{"formula": "Ag2CO3", "sg": "P21/m", "case": "(001) surface, 14.8 Å film", "xc": "r²SCAN+D3(BJ)", "electron affinity (EA) [eV]": 5.37}